Ru₄PdSi₅ [#123], (110)-oriented surface, 4.1 Å film; r²SCAN+SOC; workfunction 4.82 eV
NbPtGe [P-6m2], (11-20) surface, 8.6 Å film; LDA; workfunction 5.01 eV
CuP₄ [#14], (010)-oriented surface, 9.7 Å film; v2-sregTM; workfunction 5.07 eV
Ta₂Al₃ [#43], (100)-oriented surface, 9.1 Å film; r²SCAN+SOC; workfunction 4.27 eV
Ni4InSb [Cmcm], (110) surface, 10.9 Å film; v2-sregTM; workfunction 4.46 eV
MgZnIn [#187], (112̄0)-oriented surface, 6.9 Å film; r²SCAN+SOC; workfunction 4.12 eV
SrMgGaGe2 [I-4m2], (100) surface, 6.5 Å film; PBEsol; workfunction 3.78 eV
Ag₅Sn [#12], (010)-oriented surface, 8.8 Å film; HISS (remark: doubtful); workfunction 3.77 eV
Pt2NiCu9 [P-3m1], (0001) surface, 12.5 Å film; HSE06 (remark: doubtful: the k-mesh, or the interpolation on it, may be too coarse); workfunction 4.73 eV
MgLa₂Y [#119], (100)-oriented surface, 12.3 Å film; r²SCAN+rVV10; workfunction 3.00 eV
Hf₅CN₄ [#12], (110)-oriented surface, 6.0 Å film; r²SCAN; workfunction 3.47 eV
Ta₂VFe [#225], (110)-oriented surface, 6.5 Å film; r²SCAN; workfunction 4.68 eV
Mg₄Rh₂Ag₃ [#164], (101̄0)-oriented surface, 3.8 Å film; mBEEF (remark: doubtful); workfunction 3.61 eV
MgCoZn₁₂ [#12], (100)-oriented surface, 10.4 Å film; r²SCAN; workfunction 4.22 eV
TiNb, (110) film, about 10 Å thick, with Ga for the outermost Nb; LDA; workfunction 3.95 eV
TiNbMo₄Ru₂ [#166], (112̄0)-oriented surface, 8.8 Å film; HISS; workfunction 4.64 eV
Ca₄IrCu [#15], (001)-oriented surface, 5.3 Å film; r²SCAN; workfunction 2.54 eV
MgZrSb₂ [#164], (101̄0)-oriented surface, 3.5 Å film; PBEsol; workfunction 4.43 eV
Mg₂Pd₂Ga₃, (001)-oriented slab, about 12 Å thick (on the ordered crystal's own axes), with In for the outermost Ga; SCAN+rVV10; workfunction 4.03 eV
InSn [#187], (112̄0)-oriented surface, 9.7 Å film; PBEsol; workfunction 4.01 eV
MgNi₂In₄ [#166], (101̄1)-oriented surface, 3.7 Å film; HSE06; workfunction 3.99 eV
ScFeSi [#139], (100)-oriented surface, 3.8 Å film; PBEsol+SOC; workfunction 3.59 eV
PdNi₄, (100)-oriented slab, about 7 Å thick ({211} on the underlying cubic axes); PBEsol+SOC; workfunction 4.93 eV
Mg₂Rh₂Al [#127], (100)-oriented surface, 6.3 Å film; r²SCAN; workfunction 3.79 eV
Ni₂MnGa [#139], (100)-oriented surface, 7.5 Å film; PBEsol; workfunction 4.55 eV
IrPt, (001) film, about 8 Å thick; PBEsol; workfunction 5.76 eV
Ta₃Nb₅ [#123], (110)-oriented surface, 4.6 Å film; r²SCAN; workfunction 4.47 eV
Au₂Cu₈Si [#12], (100)-oriented surface, 6.3 Å film; HSE06; workfunction 4.43 eV
W2ReS5Se [Cm], sheet, 1 layer; rev-vdW-DF2 (remark: doubtful); workfunction 4.28 eV
NiTa₂S₆, V_S× (next to 1 Ni) in a sheet, 27-atom cell; AM05; workfunction 5.30 eV
MnFe₂Ga [#71], (010)-oriented surface, 4.0 Å film; LDA; workfunction 4.78 eV
Ti₄Rh₅Al [#123], (101)-oriented surface, 11.5 Å film; r²SCAN; workfunction 3.75 eV